DFT results

Crystal & Symmetry & Functional & Bulk modulus [GPa] \\
\hline
Fe2Pd6Au & Fmmm, no. 69 & EAM (force field) & 188 \\
Y3AsSb2 & Fmmm, no. 69 & r2SCAN & 68 \\
V3Cr5 & Im-3m & MACE-MPA-0 (machine-learned potential) & 241 \\
TiTaAl & P6_3/mmc, no. 194 & PET-OMat-S (machine-learned potential) & 140 \\
Mg2LaPt2 & Fmmm, no. 69 & PBEsol & 92 \\
MgPo & F-43m & HSE06 & 32 \\
Mg8Ga2SnPb & I4/mmm, no. 139 & PBEsol & 43 \\
InAl4N2P3 & R3m, no. 160 & PBEsol & 103 \\
HfWC & P31m & PET-OMAD-S (machine-learned potential) & 243 \\
Pd4Au5 & I4/mmm, no. 139 & PBEsol & 189 \\
V6IrAu & Pm-3 & r2SCAN & 230 \\
HfPt5Pb2 & I4/mmm, no. 139 & PET-OMat-S (machine-learned potential) & 147 \\
La3Ag2NiGa3 & P-62m, no. 189 & SevenNet-l3i5 (machine-learned potential) & 53 \\
CoSbTe & P2_1/c, no. 14 & MACE-MPA-0 (machine-learned potential) & 98 \\
CaAuMgZnGa & C2, no. 5 & HSE06 & 54 \\
MgHgZn6S4Se4 & Fmm2 & PET-OMat-S (machine-learned potential) & 58 \\
BaSr3Zn2 & C2/m, no. 12 & PET-OMat-S (machine-learned potential) & 15 \\
Ti2Pt2In & P4/mbm, no. 127 & PBEsol & 171 \\
Cs2K2TeSe & Imma, no. 74 & PBEsol & 15 \\
Al3BP4 & Cm & r2SCAN & 101 \\
Ag2Zn2Sn & P4/mbm, no. 127 & PET-OMAD-S (machine-learned potential) & 85 \\
Cs2SnCl3Br & I4mm, no. 107 & PBEsol & 18 \\
Li2TaO3 & C2/m & SevenNet-0 (machine-learned potential) & 95 \\
RbKZnGe & Amm2, no. 38 & SevenNet-0+D3(BJ) (machine-learned potential) & 14 \\
Ca3Cu2Ga9 & Immm, no. 71 & PBEsol & 65 \\
LaH2I & R-3m, no. 166 & rVV10 & 35 \\
MgLaPd2Al & P4/nmm, no. 129 & PBEsol & 83 \\
Zr4CoPt & P4/mcc, no. 124 & EAM (force field) & 130 \\
calcium pyrovanadate & C2/m, no. 12 & PBEsol & 77 \\
Mg3BN3 & P4/mmm & PBEsol & 119 \\
LaPdSi & P213 & HSE06 & 95 \\
Hg2SiGeO6 & R-3, no. 148 & PBEsol & 211 \\